Computed values

compound & case & method & remark & result \\
\hline
ferroelectric o-phase (Pca21) Hf$_{0.5}$Zr$_{0.5}$O$_{2}$ (001) layer between two grounded Mo (110) contacts & 8 cation planes thick, ordered alloy, bcc Mo strained to fit the film, abrupt single-domain model, polarization counted from cubic fluorite, with Al in place of the metal of the electrode's first plane at its top interface, at the top electrode & r2SCAN+rVV10 & this method missed its lab check; an electrode reconstructed; includes any change in the interface's bonding & change in the electron barrier on polarization switching (pointing away from the electrode minus toward it) 0.76 eV; effective screening length 0.068 Å \\
MFM capacitor at 0 V (ferroelectric: Pca21 HfO$_{2}$ (111), both electrodes: Cr (111)) & 6 cation layers thick, bcc Cr strained to match the film, single domain with abrupt interfaces, polarization relative to cubic fluorite & spin-polarized r2SCAN+rVV10 on geometries relaxed without spin & the same calculation in r2SCAN+rVV10 missed its lab check; the electrode is strained by up to 5.6%; sensitive to spin; includes any change in the interface's bonding & change in the electron barrier on polarization switching (pointing away from the electrode minus toward it) -0.58 eV \\
a shorted capacitor of polar (Pca21) Hf0.5Zr0.5O2 (001) between W(110) electrodes & 8 cation planes thick, ordered alloy, bcc W strained to fit the film, abrupt single-domain model, polarization counted from cubic fluorite, with 1/2 O removed and 1/2 N added for each outermost cation at its top interface, at the top electrode & PBEsol on r2SCAN+rVV10 geometries & the same calculation in r2SCAN+rVV10 missed its lab check; includes any change in the interface's bonding & change in the electron barrier on polarization switching (pointing away from the electrode minus toward it) 0.30 eV \\
a shorted capacitor of polar (Pca21) Hf0.5Zr0.5O2 (111) between Pt(111) electrodes & 6 cation planes thick, ordered alloy, fcc Pt strained to fit the film, abrupt single-domain model, polarization counted from cubic fluorite, with 1/2 O added and 1/2 H added for each outermost cation at its top interface, at the top electrode & PBEsol on r2SCAN+rVV10 geometries & the same calculation in r2SCAN+rVV10 missed its lab check; an electrode reconstructed; includes any change in the interface's bonding & change in the electron barrier on polarization switching (pointing away from the electrode minus toward it) 0.13 eV \\
shorted thin-film capacitor of wurtzite-structured Al$_{0.67}$Sc$_{0.33}$N(0001) with Ti-terminated TiN(111) as top and bottom electrodes & 8 cation planes thick, ordered alloy with zigzag chains of the rarer cation, rock-salt TiN strained to fit the film, single domain, with Ga in place of all the outermost cations at its top interface, at the top electrode & r2SCAN+rVV10 & this method missed its lab check; the electrode is strained by up to 5.6%; an interface reacted; carriers spilled into the film in r2SCAN+rVV10, so barriers and fields reflect a pinned band edge, not the interface; includes any change in the interface's bonding & change in the electron barrier on polarization switching (pointing away from the electrode minus toward it) -1.37 eV; effective screening length -0.052 Å \\
shorted capacitor of polar (Pca21) Hf0.5Zr0.5O2 (001) on Ti-ended TiN(111) and under Mo(110) & 8 cation planes thick, ordered alloy, rock-salt TiN and bcc Mo strained to fit the film, abrupt single-domain model, polarization counted from cubic fluorite, at the top electrode & TASK on r2SCAN+rVV10 geometries & the same calculation in r2SCAN+rVV10 missed its lab check; includes any change in the interface's bonding & change in the electron barrier on polarization switching (pointing away from the electrode minus toward it) -0.17 eV \\
short-circuited metal-ferroelectric-metal capacitor with (001)-oriented Pca21 Hf$_{0.5}$Zr$_{0.5}$O$_{2}$ and RuAl(110) electrodes & 8 cation planes thick, ordered alloy, CsCl-type RuAl strained to fit the film, abrupt single-domain model, polarization counted from cubic fluorite, with 1/2 O removed and 1/2 F added for each outermost cation at its top interface, at the bottom electrode & PBEsol on r2SCAN+rVV10 geometries & the same calculation in r2SCAN+rVV10 missed its lab check; includes any change in the interface's bonding & change in the electron barrier on polarization switching (pointing away from the electrode minus toward it) -0.02 eV \\
polar Pca2_1 Hf$_{0.5}$Zr$_{0.5}$O$_{2}$(001) slab between the Ti faces of two TiN(111) electrodes shorted together & 8 cation planes thick, ordered alloy, rock-salt TiN strained to fit the film, single domain, polarization counted from cubic fluorite, with Si in place of all the outermost cations at its top interface, at the top electrode & r2SCAN+rVV10 & this method missed its lab check; an interface reacted; includes any change in the interface's bonding & change in the electron barrier on polarization switching (pointing away from the electrode minus toward it) 1.14 eV; effective screening length 0.114 Å \\
MFM capacitor at 0 V (ferroelectric: Pca21 Hf$_{0.5}$Zr$_{0.5}$O$_{2}$ (001), both electrodes: Rh (001)) & 8 cation layers thick, ordered alloy, fcc Rh strained to match the film, abrupt interfaces, single domain, polarization relative to cubic fluorite & LDA on r2SCAN+rVV10 geometries & the same calculation in r2SCAN+rVV10 missed its lab check; the electrode is strained by up to 6.2%; an electrode reconstructed; includes any change in the interface's bonding & change in the electron barrier on polarization switching (pointing away from the electrode minus toward it) -0.65 eV \\
ferroelectric o-phase (Pca21) Hf$_{0.5}$Zr$_{0.5}$O$_{2}$ (001) layer between two grounded Pd (111) contacts & 8 cation layers thick, ordered alloy, fcc Pd strained to match the film, abrupt interfaces, single domain, polarization relative to cubic fluorite & PBEsol on r2SCAN+rVV10 geometries & the same calculation in r2SCAN+rVV10 missed its lab check; the electrode is strained by up to 5.4%; includes any change in the interface's bonding & change in the electron barrier on polarization switching (pointing away from the electrode minus toward it) -0.63 eV \\
short-circuited metal-ferroelectric-metal capacitor with (001)-oriented Pca21 ZrO$_{2}$ and NiAl(110) electrodes & 8 cation layers thick, CsCl-type NiAl strained to match the film, abrupt interfaces, single domain, polarization referenced to cubic fluorite & r2SCAN+rVV10 & this method missed its lab check; the electrode is strained by up to 7.8%; an electrode reconstructed; includes any change in the interface's bonding & change in the electron barrier on polarization switching (pointing away from the electrode minus toward it) 0.25 eV; effective screening length 0.022 Å \\
t-PbTiO$_{3}$(001) (space group P4mm) between VN(001) electrodes in short circuit & 16 cation planes thick, ending in TiO2 below and PbO above, rock-salt VN strained to fit the film, abrupt single-domain model, at the top electrode & LDA on r2SCAN+rVV10 geometries & the same calculation in r2SCAN+rVV10 missed its lab check; the electrode is strained by up to 5.3%; sensitive to spin; carriers spilled into the film in r2SCAN+rVV10, so barriers and fields reflect a pinned band edge, not the interface; electrons in the film probably pin an interface's barrier; sensitive to the k-mesh; includes any change in the interface's bonding & change in the electron barrier on polarization switching (pointing away from the electrode minus toward it) -0.05 eV \\
a shorted capacitor of polar (Pca21) ZrO2 (001) between Ti-ended TiN(111) electrodes & 8 cation planes thick, rock-salt TiN strained to fit the film, abrupt single-domain model, polarization counted from cubic fluorite, with 1/2 O removed and 1/2 N added for each outermost cation at its top interface, at the bottom electrode & LDA on r2SCAN+rVV10 geometries & the same calculation in r2SCAN+rVV10 missed its lab check; a band edge is near the Fermi level in r2SCAN+rVV10, so carriers may spill into the film; electrons in the film probably pin an interface's barrier; includes any change in the interface's bonding & change in the electron barrier on polarization switching (pointing away from the electrode minus toward it) 0.47 eV \\
Pt(001)/P4mm-BaTiO$_{3}$(001)/Pt(001) junction in short circuit & thickness 17 cation planes, terminated by BaO, in-plane biaxial strain -3%, face-centered cubic platinum strained to match the ferroelectric, abrupt junctions, single-domain state & r2SCAN+rVV10 & this method missed its lab check; includes any change in the interface's bonding & change in the electron barrier on polarization switching (pointing away from the electrode minus toward it) -0.30 eV; effective screening length -0.024 Å \\
ferroelectric o-phase (Pca21) HfO$_{2}$ (111) layer between two grounded Ru (0001) contacts & 6 cation planes thick, hcp Ru strained to fit the film, abrupt single-domain model, polarization counted from cubic fluorite, with 1/2 F added for each outermost cation at its top interface, at the top electrode & LDA on r2SCAN+rVV10 geometries & the same calculation in r2SCAN+rVV10 missed its lab check; includes any change in the interface's bonding & change in the electron barrier on polarization switching (pointing away from the electrode minus toward it) 0.32 eV \\
Pt(111)/wz-Al$_{0.67}$Sc$_{0.33}$N(0001)/Pt(111) heterostructure under short-circuit conditions & 8 cation planes thick, ordered alloy with zigzag chains of the rarer cation, fcc Pt strained to fit the film, abrupt single-domain model, with Hf in place of all the outermost cations at its top interface, at the top electrode & TASK on r2SCAN+rVV10 geometries & the same calculation in r2SCAN+rVV10 missed its lab check; includes any change in the interface's bonding & change in the electron barrier on polarization switching (pointing away from the electrode minus toward it) 1.73 eV \\